| compound | symmetry | system | functional | remark | result | lab value |
|---|---|---|---|---|---|---|
| GaAs | P42/mnm, tetragonal | - | MGGAC | - | calculated bandgap 1.6 eV | GaAs (phase not stated): band gap = 1.43 eV (near room temperature) |
| SnGe4C | P3m1, trigonal | - | r²SCAN | - | heat of formation 0.5 eV/atom | - |
| CdHg2SnTe4 | I-4 | - | r²SCAN | - | lowest zone-centre optic mode frequency (negative when imaginary) 14.60 cm^-1 | - |
| HfS2 | R-3m, rhombohedral | at 1.5 GPa | HSE06+D3 | - | volume change -5.397 % | - |
| Mg2Al2S2Se3 | P-3m1 | - | rVV10 | without LO-TO splitting | highest phonon wavenumber at q = 0 (without LO–TO splitting) 545 cm^-1 | - |
| Pb3HgSe3Te | R3m, rhombohedral | - | PBEsol | doubtful | electron effective mass m* 0.17 m0 | - |
| VRu2Si | P4/mmm, tetragonal | - | r²SCAN | - | bulk modulus B_0 280 GPa | - |
| Au2CdSnTe4 | I-42m, tetragonal | - | LAK | - | N(E) within ~0.2 eV of E_F 0.042 states/eV per atom | - |